formula & symmetry & functional & result \\
\hline
Nb2 O7 Ti1 & P1 & r2SCAN shifted to the HSE06 gap & refractive index at 589 nm (at 34° from a) 2.25; refractive index at 589 nm (at 37° from b) 2.26; refractive index at 589 nm (at 14° from c) 2.30 \\
Cl14 Cs1 Hf1 & P1 & r2SCAN+rVV10 & energy above hull 77 meV/atom; cohesive energy 2.67 eV/atom; density 2.77 g/cm³; formation energy with spin-orbit coupling -1.057 eV/atom \\
O9 Tc2 V1 & Cmc2$_{1}$ & r2SCAN+rVV10 & electrons per atom (filled shells, V 3d) 3.0; band centre from the valence band top (filled shells, V 3d) -3.75 eV; electrons per atom (filled shells, Tc 4d) 4.2; band centre from the valence band top (filled shells, Tc 4d) -6.59 eV; electrons per atom (filled shells, O 2p) 4.6; band centre from the valence band top (filled shells, O 2p) -4.23 eV \\
F4 Pd1 & Fdd2 & DFT-r2SCAN & gap slope with pressure 7.4 meV/GPa; computed gap slope with log volume -0.25 eV; computed least direct gap slope with log volume -0.49 eV; hydrostatic bulk modulus 33.1 GPa \\
Mg1 Ni4 Zr1 & F$\bar{4}$3m & DFT-r2SCAN & shear modulus 77.5 GPa; Young's modulus 201 GPa; Poisson ratio 0.30; density 7.39 g/cm³; hydrostatic bulk modulus 167 GPa; universal anisotropy index 0.28 \\
As1 Ba1 & C2/m & r2SCAN+rVV10 & energy above hull 38 meV/atom; cohesive energy 3.91 eV/atom; density 5.35 g/cm³ \\
H8 N3 Na1 & C222$_{1}$ & DFT-HSE06 & computed band gap 4.05 eV \\
CuMnBr5 & C2/c & r2SCAN+U+rVV10 & field gradient Vzz (Cu) -10.2 ×10²¹ V/m²; field gradient's asymmetry (Cu) 0.00; quadrupole coupling size (Cu) 54.4 MHz; highest NQR line (Cu) 27.2 MHz; field gradient Vzz (Mn) 1.42 ×10²¹ V/m²; field gradient's asymmetry (Mn) 0.85 \\